Calculated properties

r2SCAN+rVV10 gives the band of the O-H stretch of hydrogen-bonded OH bonded to Si (the 3rd highest in wavenumber of 3 such; one mode per cell) at the reacting site before the step O-H* + O-Hf(C5H5)(NMe2)2* → (O)2Hf(C5H5)(NMe2)* + HNMe2 (earlier: HfCp(NMe2)3 binds at O-H and loses NMe2 as HNMe2) on amorphous SiO₂ surface with 4.1 OH groups per nm² (1.5 nm² surface cell) (remark: one small patch, and a learned potential made the glass) an average length of the stretching bonds of 0.999 Å, a bond-projected interatomic force constant in Cartesian coordinates of 32.9 eV/Å², a portion of the band attributable to the stated motion of 75 % and a H···N H-bond distance of 1.76 Å.
optB88-vdW//r2SCAN+rVV10 gives the reaction Zr(NMe2)4 → Zr(NMe2)3* + NMe2* (Zr(NMe2)4 = tetrakis(dimethylamido)zirconium) at a full inhibitor layer of acetylacetone (enol) (bound by Hacac → C5H7O2* + ½ H2; 2.7 per nm²) on Cu(111) (clean surface) (surface cell area 1.48 nm²) (remark: not checked against measurements; a product has no bond to the surface, and might desorb; includes a rearrangement of the surface; the inhibitors move aside, over an unknown barrier) an energy of the adsorbed products relative to the separated reactants of -1.71 eV.
r2SCAN ΔSCF on r2SCAN+rVV10 geometries gives a surface Si atom (bonded to 3 Si, and to Cl of the adsorbate; 1.6 Å below the adsorbate-free surface's top heavy atom) beside reacted HfCl4 (split into Cl3FHf (with F from the slab, on F) and Cl (on Si)) on Si(111) surface with each outermost Si atom capped by one F atom (adsorbate coverage of 0.87 per nm²) (remark: its lab check passed, but had no case like this; an idealized termination; other products may be lower) a Si 2p3/2 core-level binding energy (CLBE, from the surface's pre-adsorption vacuum level, aligned to one measured peak) of 106.74 eV, a binding energy offset of the silicon 2p3/2 photoemission peak from the substrate's own peak of 0.76 eV, an initial-state Si 2p3/2 chemical shift referenced to the substrate signal of 0.51 eV and a screening component of the substrate-referenced silicon 2p3/2 binding-energy shift of 0.25 eV.
r2SCAN+rVV10 gives a surface Ir atom (bonded to H and 9 Ir, and to B of the adsorbate; 0.1 Å above the adsorbate-free surface's top heavy atom; one of 2 alike) beside reacted BH3 (split into BH (on Ir) and 2 × H (on Ir)) on bare Ir(111) slab (adsorbate coverage of 0.98 per nm²) (remark: other products may be lower) a d(Ir–H) of 1.58 Å, a min. Ir-Ir bond distance of 2.69 Å, a longest Ir–Ir bond of 2.82 Å and a length of the Ir-B bond to the adsorbed species of 2.13 Å.
HSE06 (partly with r2SCAN force constants) + T-matrix and Boltzmann transport predicts that Fe on Si's site in β-Si3N4 (space group P63/m) (charge -2, 4 unpaired electrons, no free-carrier scattering, 1e20 defects/cm³) (remark: the same calculation in r2SCAN missed its lab check on dopants that give free carriers; the defect's scattering is probably a little low; leaves out scattering by the defect's spin or reorientation; this method makes the pure crystal's conductivity far too high) has a mean defect scattering rate of 2 THz phonons of 1.8 ns⁻¹, a mean defect scattering rate of 3 THz phonons of 40 ns⁻¹, a mean defect scattering rate of 4 THz phonons of 240 ns⁻¹, a mean defect scattering rate of 6 THz phonons of 230 ns⁻¹, a mean defect scattering rate of 8 THz phonons of 190 ns⁻¹ and a mean defect scattering rate of 12 THz phonons of 150 ns⁻¹.
r²SCAN gives an O atom (bonded to 1 In and 2 Zn; 2.75 Å from the defect) at interstitial H (charge +1; as a hydroxyl; nearest metals Ga at 2.5 Å, Zn at 2.5 Å, Zn at 2.6 Å, Zn at 2.7 Å and In at 2.8 Å) in a-InGaZnO (In:Ga:Zn = 1:1:4) (remark: not checked against measurements; a learned potential made the glass; without the cell's charged background, about 0.2 eV higher per unit of positive charge; with the core hole its sign may differ) an initial-state O 1s core-level binding energy shift relative to the O average in the defect-free film of -0.97 eV and a defect-induced initial-state shift in the O 1s binding energy of the same atom of -0.02 eV.
ωB97M-V//r2SCAN+rVV10 predicts that HF adsorbed on the clean La₂O₃(0001) surface of the hexagonal phase (coverage 0.83 per nm², reacted: split into F (on La) and H (on O), 1 F-H bond opened) (remark: not checked against measurements) has a reactive adsorption energy E_ads vs. gas-phase adsorbate (more negative = stronger binding) of -1.61 eV.
transition-state theory on optB88-vdW//r2SCAN+rVV10 predicts that the reaction O-H* + MoCl5 → O-MoCl4* + HCl at a full inhibitor layer of (dimethylamino)trimethylsilane (bound by SiMe3(NMe2) + H* → SiC3H9* + C2H7N; 2.5 per nm²) on OH-terminated amorphous HfO₂ (6.7 OH nm⁻²) (1.19 nm² periodic slab, gas held at 10 Pa) (remark: not checked against measurements; a product has no bond to the surface, and might desorb; a surface atom is drawn up, over an unknown barrier; from a constrained structure, not a true saddle; one patch of a glass that a learned potential made; the separated products may be too high; with estimated vibrations) has a base-10 logarithm of the per-site net rate in s⁻¹ at 250 °C, assuming no competing reactions of -0.4, a base-10 logarithm of the per-site net rate in s⁻¹ at 400 °C, assuming no competing reactions of -0.7 and a base-10 logarithm of the per-site net rate in s⁻¹ at 550 °C, assuming no competing reactions of -1.0.
G0W0 from r2SCAN + r2SCAN+rVV10 relaxation energies gives substitutional titanium on the cadmium site in cadmoselite (cadmium selenide) (remark: spin-orbit coupling matters here, and is left out; less sure for a partly filled d or f shell; not converged with the cell's size; not checked against measurements) an E(2+/+) - E_VBM of 1.04 eV.
r²SCAN predicts that an O atom (bonded to 2 In and 1 Ga; 3.64 Å from the defect) at interstitial H (charge +1; as a hydroxyl; nearest metals In at 2.6 Å, In at 2.6 Å, Zn at 2.8 Å, Ga at 3.0 Å and Ga at 3.0 Å) in a-InGaZnO₄ at a low density of 5.53 g/cm³ (remark: such values missed their lab check; a learned potential made the glass) has a ¹⁷O quadrupole coupling C_Q (eQV_zz/h) of 6.87 MHz and an EFG asymmetry parameter η of 0.15.
B3LYP-D4/C-PCM gives the intermediate formed during Si–O scission of Si(OSiH₃)₂F-OSiH₃ (SiO₂ model cluster) by H₂F₃⁻ in water (3 further explicit waters, etchant at 1 mol/L, associative path; at this point: adduct) a Si-O bond distance (bond to the leaving group) of 1.679 Å.
harmonic transition-state theory on optB88-vdW//rev-vdW-DF2 predicts that loss of one I atom from adsorbed SiCl₂I to the surface, forming SiCl₂* and I*, on Si-terminated Mo₃Si(110) (remark: the same calculation in rev-vdW-DF2 missed its lab check on barriers) has a log10 k_fwd (s⁻¹) at 200 °C of 11.5, a log10 k_fwd (s⁻¹) at 300 °C of 11.7, a log10 k_fwd (s⁻¹) at 400 °C of 11.8 and a log10 of the backward rate constant in site⁻¹ s⁻¹ at 300 °C and unit coverages of 11.8.
r2SCAN + transition-state theory with a kT/h prefactor gives an ordinary bond between two Si atoms near the boundary between SiO₂ and Si₀.₅Ge₀.₅(001) epitaxially strained to Si (1.6 Å into the Si0.5Ge0.5 from interface 1, total charge 0, reaction: Si-Si + HF → Si-F + H-Si) (remark: one path at one site in one model; the products have a lower arrangement; not checked against measurements) a decadic logarithm of the ZPVE-corrected rate constant of the reverse reaction in s⁻¹ at 125 °C of -7.1 and a decadic logarithm of the ZPVE-corrected rate constant of the reverse reaction in s⁻¹ at 400 °C of 1.3.
r²SCAN predicts that interstitial H at the Σ5 (210)[001] symmetric tilt grain boundary in CsCl-type NiAl (5.45 solute atoms per nm²) has a minimum H-Ni internuclear distance of 1.60 Å, a Bader partial charge on the H solute of -0.30 e and an extra boundary-normal displacement of the grains compared with the clean boundary (positive = expansion) of 0.10 Å.
r²SCAN gives Ru substituting for Nb in amorphous NbN (site average) (remark: not checked against measurements; a learned potential made the glass; sites were chosen for an easy hop of the host's atom) a binding energy with an adjacent niobium vacancy, positive when binding is favorable of -0.13 eV.
r²SCAN predicts that an O atom (bonded to 4 Ga; 3.89 Å from the defect) at an O vacancy (charge 0; the missing O was bonded to 3 Ga; nearest metals Ga at 1.5 Å, Ga at 1.7 Å, Ga at 2.2 Å, Ga at 3.3 Å and Ga at 3.5 Å) in amorphous form of Ga₂O₃ (remark: such values missed their lab check; a learned potential made the glass) has a ¹⁷O quadrupole coupling C_Q (eQV_zz/h) of 2.49 MHz and an EFG asymmetry parameter η of 0.80.